Calculated properties

Task: estimate the r²SCAN molecular dynamics result for the recoil ejection of Cl from the surface of chlorinated α-Al2O3(0001), with 5.1 terminal Cl and 5.1 bridging OH per nm² (outermost Cl atom with 1 Cl-Al bond to the surface, recoil along the outward surface normal, 1.37 nm² cell, 0 K) (remark: not checked against measurements).
Answer: outward kinetic energy left to the Cl once it has escaped (estimated after a recoil of 6.463 eV) 0.17 eV and outward kinetic energy left to the Cl once it has escaped (estimated after a recoil of 7.853 eV) 1.84 eV